Computed values

When the etch step (*Si)SiBr3 + Br(g) → *Si• + SiBr4(g) (Br• breaking the last Si-Si back bond; once the site has reacted with 2 HBr) on Si(100)(2×1)-H, one H atop each dimer atom (1.18 nm² cell) is calculated with rev-vdW-DF2//r2SCAN+rVV10 (remark: not checked against measurements; the path was followed in a higher electronic state), the energy change on desorption of the gaseous product is 0.42 eV.
We ran r2SCAN+rVV10 on the etch step *Ga + *OH + HF(g) → *Ga-F + H2O(g) (HF turning OH into H2O; once the site has reacted with 1 HF) on bare β-Ga2O3(010) (1.37 nm² cell) (remark: not checked against measurements; includes a rearrangement after desorption; the surface is metastable, as it has a lower form) and found that its E_des of the gaseous product is 1.76 eV.
We ran HSE06-D3(BJ)//r2SCAN+rVV10 on the reaction OH* + H* → O* + H2(g) (elimination from an adsorbed fragment; the group's H leaves with the other site's H, and its O atom bonds to that site) at two neighbouring top atoms (Al-OH and Al-H) on AlN(0001) with co-adsorbed H on surrounding sites (H on three top atoms in four, 1.00 nm² cell) (remark: not checked against measurements; the surface rearranged as it relaxed) and found that its ΔE_des of the gaseous product is 0.21 eV.
When the etch step (*Ge)2GeI2 → the surface without it + GeI2(g) (GeI2 leaving; once the site has reacted with 1 HI) on mono-H-terminated Ge(111), one H per top-layer Ge (1.25 nm² cell) is calculated with rev-vdW-DF2//r2SCAN+rVV10 (remark: r2SCAN+rVV10 missed its lab check on desorption; the product is barely a minimum), the energy change on desorption of the gaseous product is 0.54 eV.
We ran rev-vdW-DF2//r2SCAN+rVV10 on the reaction Zn(CH3)2(g) + H* → ZnCH3* + CH4(g) (exchange with a surface group; the molecule's C atom bonds to the surface group's H atom, and the rest of the molecule stays on the surface) at a surface P atom on H-covered InP(001)-2×2 (one H on each dimer, 1.39 nm² cell) (remark: not checked against measurements) and found that its ΔE_des of the gaseous product is 0.14 eV.
When the etch step *RuO + *O → RuO2(g) (the Ru is an adatom, and takes O from the terrace) on Ru(10-10) with a terrace O coverage of 9.8 nm⁻² (0.92 nm² cell) is calculated with r2SCAN+rVV10 (remark: not checked against measurements; a structure isn't fully relaxed; its electronic state is in doubt; r2SCAN+rVV10's magnetism here may be an artefact; the open-shell product is less sure), the energy change on desorption of the gaseous product is 3.08 eV and the negative of the adsorption energy of the gaseous product in its most stable adsorbed form found is 4.54 eV.
We ran r2SCAN+rVV10 on the etch step (*N)2(*NH)SiF + HF(g) + NH3(g) → (*N)(*NH)SiF2 + *NH + NH3(g) (HF breaking the Si-N back bond (to *N), with NH3 as the proton's relay) on a-Si3N4 surface model with 4.3 NH2 sites and 4.3 NH sites per nm² (at the Si that starts bonded to F at 1.61, N at 1.70, N at 1.78 and N at 1.82 Å, whose 1.78 Å bond breaks, 1.16 nm² cell) (remark: not checked against measurements; a better way to the gas may need less; its edge-sharing tetrahedra may be unusually reactive; one patch of a glass that a learned potential made; one site of one small amorphous model; other bonds change too; the surface is metastable, as it has a lower form) and found that its E_des of the gaseous product is 0.26 eV.
When the etch step (*O)3SiF + HF(g) + H2O(g) → (*O)2SiF2 + *OH + H2O(g) (HF breaking the Si-O back bond, with H2O as the proton's relay; biaxially strained by -2%) on OH-terminated SiO2(101) (α-cristobalite, single silanols, 4.9 OH nm⁻²) (1.57 nm² cell) is calculated with r2SCAN+rVV10 (remark: not checked against measurements; a better way to the gas may need less), the E_des of the gaseous product is 0.72 eV.
We ran RPBE//r2SCAN+rVV10 on the reaction O-SiMe2(NMe2)* + H2O → O-SiMe2(OH)* + HNMe2 (co-reactant's ligand exchange; following O-H* + SiMe2(NMe2)2 → O-SiMe2(NMe2)* + HNMe2; the grafted Si is bonded to one O of the surface) on amorphous InGaZnO4 surface with 6.9 OH groups per square nanometer (1.16 nm² cell) (remark: not checked against measurements; includes a rearrangement after desorption; one patch of a glass that a learned potential made; the by-product is still bonded) and found that its energy required to desorb the gaseous product is -1.49 eV.
We ran r2SCAN+rVV10 on the reaction O-H* + Zr(NEtMe)4 → O-Zr(NEtMe)3* + HNEtMe (first ligand exchange) on hydroxylated hexagonal La2O3(0001), with 10.0 OH per nm² (1.20 nm² cell) (remark: not checked against measurements; includes a rearrangement after desorption) and found that its ΔE_des of the gaseous product is -0.14 eV.
We ran rev-vdW-DF2//r2SCAN+rVV10 on the reaction O-H* + O-B(OH)2* → (O)2B(OH)* + H2O (condensation; following O-H* + BCl3 → O-BCl2* + HCl and then O-BCl2* + H2O → O-BCl(OH)* + HCl and then O-BCl(OH)* + H2O → O-B(OH)2* + HCl; the grafted B is bonded to one O of the surface) on hydroxylated α-Al2O3(0001) with 15.3 bridging OH per nm² (1.37 nm² cell) (remark: not checked against measurements; includes a rearrangement after desorption) and found that its energy required to desorb the gaseous product is -0.17 eV.